Relaxed structures from a DFT study of interstitial B at the C core of the Lomer edge dislocation in SiC (F-43m)

They can include metastable forms and reference structures, such as a clean host or a free molecule. Learned potentials proposed many of the starting structures, and made any amorphous part.

The defect in the dipole's cell (BC280Si280, net moment 1 μB), relaxed in r2SCAN:
561
Lattice="15.3561 -15.482 -1.5404 15.3562 15.482 1.5401 0 0 12.3218" pbc="T T T"
Si 15.357 -13.813 0.002
C 16.996 -12.718 0.002
C 13.958 -12.642 0.003
Si 15.76 -9.393 0.001
Si 18.837 -9.437 0.001
Si 12.749 -9.318 0.002
Si 9.731 -9.216 -0.001
C 14.283 -8.266 0.001
C 17.32 -8.302 0.001
C 20.436 -8.346 0.001
C 8.187 -8.209 -0.001
C 11.272 -8.218 0
Si 6.651 -5.169 0
Si 9.725 -5.169 0
Si 12.731 -5.078 0
Si 15.724 -4.993 0.001
Si 18.809 -4.952 0.001
Si 21.956 -4.876 0.001
Si 25.128 -4.875 0
C 8.188 -4.184 0
C 5.182 -4.066 0
C 11.193 -4.066 0
C 14.156 -3.912 0
C 17.202 -3.864 0
C 20.322 -3.791 0.001
C 26.765 -3.79 0
C 23.543 -3.681 0.001
Si 7.043 -1.046 0
Si 9.334 -1.045 0
Si 4.203 -0.679 0
Si 12.175 -0.679 0
Si 1.183 -0.584 0.001
Si 15.194 -0.585 0
Si 18.219 -0.526 0
Si 28.868 -0.524 0
Si 21.223 -0.421 0.001
Si 25.861 -0.418 0
C 15.088 -14.902 1.539
Si 14.098 -11.558 1.545
Si 17.141 -11.626 1.542
C 18.771 -10.555 1.542
C 15.68 -10.485 1.543
C 12.696 -10.369 1.546
Si 8.187 -7.193 1.54
Si 11.272 -7.194 1.541
Si 14.289 -7.198 1.542
Si 17.326 -7.191 1.542
Si 20.435 -7.196 1.541
Si 23.543 -7.196 1.54
C 6.641 -6.186 1.54
C 9.733 -6.186 1.54
C 12.775 -6.126 1.541
C 15.786 -6.085 1.542
C 18.864 -6.074 1.542
C 21.987 -6.026 1.54
Si 8.188 -3.18 1.541
Si 5.256 -3.023 1.541
Si 11.12 -3.023 1.541
Si 14.027 -2.826 1.542
Si 17.069 -2.765 1.544
Si 20.213 -2.677 1.549
Si 26.873 -2.678 1.548
Si 23.539 -2.519 1.523
C 6.774 -2.055 1.541
C 9.602 -2.054 1.541
C 3.942 -1.761 1.541
C 12.435 -1.761 1.54
C 15.443 -1.672 1.54
C 18.519 -1.614 1.541
C 28.571 -1.612 1.541
C 21.701 -1.464 1.534
C 25.389 -1.462 1.534
Si 6.25 1.438 1.541
Si 10.129 1.437 1.541
Si 3.074 1.602 1.542
Si 13.303 1.602 1.541
Si 16.373 1.669 1.542
Si 19.367 1.767 1.545
Si 27.717 1.768 1.546
C 8.187 2.412 1.541
C 4.796 2.659 1.541
C 11.58 2.66 1.54
C 14.735 2.765 1.541
C 17.773 2.84 1.542
C 23.542 3.276 1.518
Si 6.626 5.953 1.541
Si 9.749 5.952 1.541
Si 12.894 6.044 1.541
Si 15.97 6.088 1.541
Si 18.98 6.163 1.542
Si 21.998 6.266 1.539
C 8.188 7.121 1.541
C 11.295 7.137 1.541
C 14.411 7.181 1.541
C 17.447 7.217 1.541
C 20.458 7.264 1.54
Si 19.001 10.403 1.541
Si 12.922 10.53 1.541
Si 16.007 10.488 1.54
C 14.53 11.62 1.541
C 17.576 11.571 1.541
Si 22.179 2.119 1.606
Si 24.905 2.12 1.605
C 20.644 3.064 1.556
C 26.442 3.065 1.555
Si 15.33 -13.818 3.081
C 13.929 -12.65 3.081
C 16.981 -12.722 3.081
Si 15.757 -9.394 3.083
Si 18.836 -9.437 3.082
Si 12.747 -9.318 3.085
Si 9.728 -9.218 3.079
C 14.282 -8.265 3.083
C 17.319 -8.302 3.082
C 20.436 -8.346 3.081
C 8.187 -8.208 3.079
C 11.27 -8.219 3.08
Si 6.651 -5.17 3.081
Si 9.725 -5.169 3.081
Si 12.731 -5.078 3.082
Si 15.726 -4.992 3.083
Si 18.812 -4.952 3.084
Si 21.961 -4.873 3.078
Si 25.124 -4.872 3.078
C 8.188 -4.184 3.081
C 5.182 -4.066 3.082
C 11.194 -4.066 3.081
C 14.157 -3.912 3.082
C 17.205 -3.864 3.083
C 20.326 -3.792 3.085
C 26.762 -3.791 3.084
C 23.543 -3.67 3.072
Si 7.04 -1.044 3.081
Si 9.337 -1.043 3.081
Si 4.189 -0.679 3.081
Si 12.19 -0.678 3.081
Si 1.143 -0.583 3.081
Si 15.234 -0.584 3.081
Si 18.33 -0.518 3.08
Si 28.758 -0.516 3.08
Si 21.516 -0.368 3.081
Si 25.569 -0.365 3.081
C 5.906 0.377 3.081
C 10.471 0.377 3.08
C 2.813 0.517 3.081
C 13.564 0.517 3.08
C 16.645 0.58 3.079
C 19.737 0.679 3.077
C 27.351 0.68 3.078
C 22.719 1.06 3.075
C 24.367 1.06 3.075
Si 8.188 3.584 3.082
Si 4.918 3.766 3.082
Si 11.458 3.766 3.081
Si 14.59 3.855 3.082
Si 17.632 3.923 3.084
Si 20.579 4.108 3.094
Si 26.506 4.109 3.094
Si 23.542 4.272 3.076
C 6.6 4.79 3.081
C 9.774 4.79 3.081
C 12.959 4.928 3.081
C 16.05 4.998 3.082
C 19.033 5.113 3.086
C 22.01 5.251 3.075
C 25.075 5.251 3.075
Si 11.295 8.286 3.081
Si 14.405 8.29 3.082
Si 17.441 8.283 3.082
Si 20.458 8.287 3.081
C 12.867 9.41 3.082
C 15.945 9.398 3.082
C 18.955 9.356 3.081
C 9.744 9.457 3.08
Si 14.664 12.716 3.084
Si 17.706 12.655 3.082
C 16.291 13.811 3.081
C 15.078 -14.904 4.621
Si 14.086 -11.563 4.621
Si 17.135 -11.629 4.621
C 18.768 -10.557 4.621
C 15.673 -10.489 4.621
C 12.683 -10.378 4.621
Si 8.187 -7.194 4.621
Si 11.271 -7.195 4.621
Si 14.291 -7.196 4.622
Si 17.327 -7.19 4.622
Si 20.437 -7.194 4.621
Si 23.543 -7.195 4.62
C 6.642 -6.187 4.622
C 9.732 -6.187 4.621
C 12.775 -6.127 4.622
C 15.787 -6.084 4.622
C 18.865 -6.073 4.623
C 21.989 -6.023 4.62
Si 8.188 -3.179 4.621
Si 5.254 -3.022 4.621
Si 11.123 -3.021 4.621
Si 14.036 -2.823 4.621
Si 17.087 -2.758 4.621
Si 20.243 -2.662 4.622
Si 26.842 -2.663 4.621
Si 23.541 -2.524 4.618
C 6.773 -2.054 4.621
C 9.603 -2.053 4.621
C 3.936 -1.761 4.621
C 12.441 -1.761 4.621
C 15.458 -1.671 4.621
C 18.55 -1.61 4.62
C 28.539 -1.608 4.62
C 21.762 -1.475 4.618
C 25.326 -1.474 4.618
Si 6.244 1.437 4.621
Si 10.136 1.436 4.621
Si 3.061 1.6 4.622
Si 13.316 1.6 4.621
Si 16.401 1.664 4.621
Si 19.419 1.759 4.622
Si 27.666 1.76 4.623
Si 22.248 2.079 4.627
Si 24.837 2.08 4.627
C 8.187 2.412 4.621
C 4.789 2.658 4.621
C 11.587 2.659 4.62
C 14.751 2.761 4.62
C 17.802 2.831 4.62
C 20.693 3.042 4.622
C 26.393 3.043 4.622
C 23.543 3.311 4.619
Si 6.626 5.953 4.622
Si 9.75 5.952 4.621
Si 12.895 6.044 4.621
Si 15.973 6.087 4.622
Si 18.982 6.163 4.625
Si 22.001 6.263 4.62
C 8.188 7.121 4.621
C 11.295 7.137 4.621
C 14.412 7.181 4.622
C 17.448 7.218 4.623
C 20.46 7.264 4.62
Si 19 10.403 4.622
Si 12.919 10.53 4.624
Si 16.006 10.489 4.623
C 14.527 11.62 4.624
C 17.575 11.571 4.622
Si 15.33 -13.818 6.161
C 13.929 -12.651 6.161
C 16.981 -12.722 6.161
Si 15.757 -9.394 6.16
Si 18.837 -9.437 6.161
Si 12.747 -9.318 6.157
Si 9.728 -9.218 6.163
C 14.282 -8.266 6.159
C 17.319 -8.303 6.161
C 20.437 -8.345 6.161
C 8.187 -8.209 6.163
C 11.27 -8.219 6.162
Si 6.65 -5.169 6.161
Si 9.725 -5.169 6.161
Si 12.733 -5.077 6.161
Si 15.73 -4.989 6.161
Si 18.818 -4.947 6.161
Si 21.964 -4.872 6.161
Si 25.12 -4.872 6.161
C 8.188 -4.184 6.161
C 5.181 -4.066 6.161
C 11.195 -4.066 6.161
C 14.16 -3.91 6.161
C 17.211 -3.859 6.161
C 20.335 -3.786 6.161
C 26.753 -3.784 6.161
C 23.543 -3.679 6.161
Si 7.04 -1.043 6.161
Si 9.338 -1.042 6.161
Si 4.185 -0.678 6.161
Si 12.194 -0.678 6.161
Si 1.136 -0.583 6.161
Si 15.241 -0.584 6.161
Si 18.342 -0.517 6.161
Si 28.745 -0.515 6.161
Si 21.537 -0.37 6.161
Si 25.547 -0.368 6.161
C 5.903 0.376 6.161
C 10.474 0.376 6.161
C 2.808 0.516 6.162
C 13.569 0.516 6.16
C 16.654 0.578 6.161
C 19.75 0.674 6.161
C 27.338 0.675 6.161
C 22.723 1.061 6.162
C 24.363 1.061 6.161
Si 8.188 3.584 6.161
Si 4.916 3.765 6.162
Si 11.461 3.766 6.161
Si 14.596 3.853 6.161
Si 17.644 3.917 6.161
Si 20.599 4.095 6.161
Si 26.485 4.096 6.161
Si 23.542 4.28 6.161
C 6.599 4.79 6.161
C 9.775 4.79 6.161
C 12.963 4.926 6.161
C 16.058 4.994 6.161
C 19.046 5.104 6.161
C 22.011 5.258 6.161
C 25.074 5.258 6.161
Si 11.294 8.287 6.161
Si 14.403 8.291 6.162
Si 17.44 8.285 6.162
Si 20.459 8.286 6.162
C 12.865 9.41 6.163
C 15.944 9.399 6.162
C 18.956 9.356 6.162
C 9.742 9.459 6.16
Si 14.645 12.724 6.162
Si 17.698 12.658 6.161
C 16.276 13.812 6.161
C 15.088 -14.902 7.703
Si 14.098 -11.558 7.698
Si 17.142 -11.626 7.7
C 18.771 -10.555 7.701
C 15.68 -10.486 7.7
C 12.696 -10.37 7.696
Si 8.187 -7.192 7.702
Si 11.273 -7.194 7.701
Si 14.29 -7.197 7.7
Si 17.327 -7.191 7.7
Si 20.437 -7.194 7.701
Si 23.543 -7.195 7.702
C 6.641 -6.186 7.702
C 9.733 -6.186 7.702
C 12.776 -6.126 7.701
C 15.787 -6.085 7.7
C 18.865 -6.073 7.7
C 21.989 -6.024 7.703
Si 8.188 -3.179 7.701
Si 5.253 -3.022 7.701
Si 11.123 -3.021 7.701
Si 14.036 -2.823 7.701
Si 17.087 -2.758 7.701
Si 20.243 -2.663 7.701
Si 26.842 -2.663 7.701
Si 23.541 -2.524 7.705
C 6.773 -2.053 7.701
C 9.603 -2.053 7.701
C 3.936 -1.761 7.702
C 12.441 -1.761 7.701
C 15.457 -1.671 7.701
C 18.55 -1.61 7.702
C 28.539 -1.609 7.702
C 21.762 -1.475 7.705
C 25.326 -1.474 7.705
Si 6.244 1.437 7.701
Si 10.136 1.436 7.701
Si 3.061 1.6 7.701
Si 13.316 1.6 7.701
Si 16.401 1.664 7.701
Si 19.419 1.759 7.7
Si 27.666 1.76 7.7
Si 22.248 2.08 7.696
Si 24.837 2.08 7.695
C 8.187 2.412 7.701
C 4.789 2.658 7.702
C 11.587 2.659 7.701
C 14.751 2.761 7.701
C 17.802 2.831 7.701
C 20.693 3.042 7.701
C 26.393 3.043 7.701
C 23.543 3.311 7.704
Si 6.626 5.953 7.701
Si 9.75 5.953 7.701
Si 12.894 6.044 7.7
Si 15.973 6.087 7.699
Si 18.982 6.163 7.698
Si 22.001 6.263 7.703
C 8.188 7.122 7.701
C 11.294 7.138 7.701
C 14.412 7.18 7.7
C 17.448 7.217 7.699
C 20.46 7.263 7.703
Si 18.998 10.404 7.701
Si 12.913 10.536 7.701
Si 16.001 10.492 7.701
C 14.521 11.624 7.702
C 17.571 11.572 7.701
Si 15.357 -13.813 9.24
C 16.996 -12.718 9.241
C 13.958 -12.642 9.24
Si 15.76 -9.393 9.24
Si 18.838 -9.437 9.241
Si 12.749 -9.318 9.24
Si 9.731 -9.216 9.243
C 14.284 -8.266 9.241
C 17.32 -8.302 9.241
C 20.436 -8.345 9.241
C 8.187 -8.209 9.243
C 11.272 -8.218 9.242
Si 6.65 -5.169 9.241
Si 9.725 -5.169 9.241
Si 12.732 -5.078 9.241
Si 15.726 -4.993 9.24
Si 18.812 -4.952 9.239
Si 21.961 -4.873 9.245
Si 25.124 -4.872 9.245
C 8.188 -4.184 9.241
C 5.181 -4.066 9.241
C 11.194 -4.066 9.241
C 14.158 -3.912 9.24
C 17.205 -3.864 9.239
C 20.326 -3.792 9.238
C 26.762 -3.791 9.238
Si 7.04 -1.044 9.241
Si 9.337 -1.043 9.241
Si 4.189 -0.679 9.242
Si 12.19 -0.678 9.241
Si 1.143 -0.583 9.242
Si 15.234 -0.584 9.241
Si 18.33 -0.518 9.242
Si 28.758 -0.516 9.242
Si 21.516 -0.368 9.242
Si 25.569 -0.366 9.242
C 5.906 0.377 9.242
C 10.471 0.377 9.241
C 2.813 0.517 9.242
C 13.564 0.517 9.241
C 16.645 0.58 9.243
C 19.736 0.679 9.244
C 27.351 0.68 9.245
C 22.719 1.06 9.248
C 24.367 1.06 9.248
Si 8.188 3.584 9.241
Si 4.919 3.766 9.241
Si 11.457 3.767 9.24
Si 14.589 3.855 9.239
Si 17.632 3.923 9.237
Si 20.579 4.108 9.229
Si 26.506 4.109 9.228
Si 23.542 4.272 9.247
C 6.601 4.791 9.241
C 9.774 4.79 9.241
C 12.959 4.928 9.24
C 16.05 4.997 9.239
C 19.033 5.112 9.236
C 22.01 5.251 9.248
C 25.075 5.251 9.248
Si 11.294 8.287 9.241
Si 14.403 8.291 9.24
Si 17.441 8.284 9.24
Si 20.458 8.287 9.242
C 12.865 9.41 9.239
C 15.944 9.398 9.24
C 18.955 9.356 9.241
C 9.742 9.459 9.243
Si 14.645 12.724 9.241
Si 17.697 12.658 9.241
C 16.276 13.812 9.242
C 23.543 -3.67 9.251
Si 22.179 2.12 10.717
Si 24.905 2.121 10.717
C 15.147 -14.898 10.782
Si 14.102 -11.556 10.782
Si 17.145 -11.625 10.782
C 18.773 -10.555 10.782
C 15.683 -10.484 10.782
C 12.696 -10.372 10.782
Si 8.187 -7.192 10.782
Si 11.273 -7.194 10.782
Si 14.29 -7.198 10.781
Si 17.326 -7.191 10.782
Si 20.435 -7.196 10.782
Si 23.543 -7.196 10.782
C 6.641 -6.186 10.782
C 9.733 -6.186 10.782
C 12.776 -6.126 10.781
C 15.786 -6.085 10.781
C 18.864 -6.074 10.781
C 21.987 -6.026 10.783
Si 8.188 -3.18 10.781
Si 5.256 -3.023 10.781
Si 11.12 -3.022 10.781
Si 14.027 -2.826 10.781
Si 17.069 -2.765 10.778
Si 20.213 -2.677 10.775
Si 26.873 -2.678 10.774
Si 23.539 -2.519 10.8
C 6.774 -2.054 10.781
C 9.602 -2.054 10.781
C 3.942 -1.761 10.782
C 12.435 -1.761 10.782
C 15.443 -1.672 10.782
C 18.519 -1.614 10.781
C 28.571 -1.612 10.782
C 21.701 -1.464 10.789
C 25.389 -1.462 10.789
Si 6.25 1.438 10.781
Si 10.129 1.437 10.781
Si 3.074 1.602 10.781
Si 13.302 1.602 10.781
Si 16.373 1.669 10.78
Si 19.367 1.767 10.777
Si 27.717 1.768 10.777
C 8.187 2.412 10.781
C 4.796 2.659 10.782
C 11.58 2.66 10.781
C 14.735 2.764 10.78
C 17.773 2.84 10.779
C 20.644 3.064 10.767
C 26.442 3.065 10.767
C 23.543 3.276 10.805
Si 6.626 5.953 10.782
Si 9.749 5.952 10.781
Si 12.893 6.044 10.781
Si 15.97 6.088 10.78
Si 18.98 6.162 10.78
Si 21.998 6.266 10.783
C 8.188 7.122 10.782
C 11.294 7.138 10.781
C 14.41 7.181 10.78
C 17.447 7.217 10.781
C 20.458 7.264 10.782
Si 19 10.403 10.781
Si 12.919 10.53 10.779
Si 16.005 10.489 10.78
C 14.527 11.619 10.779
C 17.574 11.571 10.781
C 5.914 0.378 12.322
C 10.463 0.377 12.322
C 2.835 0.518 12.323
C 13.541 0.519 12.321
C 16.584 0.584 12.322
C 19.567 0.674 12.321
C 27.519 0.674 12.322
B 23.542 0.8 12.323
C 22.193 1.105 12.323
C 24.892 1.106 12.322
Si 8.188 3.584 12.322
Si 4.92 3.767 12.322
Si 11.456 3.767 12.322
Si 14.586 3.856 12.321
Si 17.627 3.924 12.322
Si 20.581 4.105 12.322
Si 26.504 4.107 12.322
Si 23.542 4.279 12.323
C 6.601 4.791 12.322
C 9.773 4.791 12.322
C 12.957 4.928 12.321
C 16.047 4.999 12.321
C 19.033 5.109 12.322
C 22.008 5.252 12.322
C 25.077 5.252 12.322
Si 11.295 8.286 12.322
Si 14.404 8.29 12.321
Si 17.441 8.283 12.322
Si 20.457 8.288 12.322
C 12.867 9.41 12.321
C 15.945 9.398 12.321
C 18.955 9.357 12.322
C 9.744 9.457 12.323
Si 14.664 12.716 12.319
Si 17.706 12.655 12.321
C 16.291 13.811 12.322
